An O atom (bonded to 2 Ga; to 2 Ga and 1 Zn without the defect; 1.49 Å from the defect) at interstitial H (charge +1; as a hydroxyl; nearest metals Ga at 2.5 Å, Ga at 2.6 Å, In at 2.6 Å, In at 2.7 Å and In at 2.7 Å) in melt-quenched amorphous InGaZnO₄ (quench rate 3 K/ps) was studied in DFT-r2SCAN (remark: not checked against measurements; a learned potential made the glass; without the cell's charged background, about 0.2 eV higher per unit of positive charge; with the core hole its sign may differ), where its O 1s XPS binding energy shift (initial-state approximation) referenced to the mean of all O sites in the defect-free film equals -0.19 eV and its O 1s binding energy shift in the initial-state approximation, relative to the same atom without the defect equals 0.01 eV.